{"compound": "InGaZnO4 in a low-density amorphous state at 4.75 g/cm³", "system": "Zn atom (bonded to 4 O; 3.24 Å from the defect) at interstitial H (charge -1; as a hydroxyl; nearest metals Zn at 2.6 Å, In at 2.7 Å, Ga at 2.7 Å, Zn at 2.8 Å and Ga at 2.9 Å)", "method": "DFT-r2SCAN", "remark": "not checked against measurements; a learned potential made the glass; metals trap two of the electrons, and in HSE06 such forms are almost never as stable as charge +1; includes a lasting rearrangement of the glass; without the cell's charged background, about 0.2 eV higher per unit of positive charge; with the core hole its sign may differ", "initial-state zinc 1s core-electron binding energy minus its mean value in the film without defects [eV]": 0.01, "Zn 1s BE shift (initial state only, same atom, defective minus pristine) [eV]": -0.17}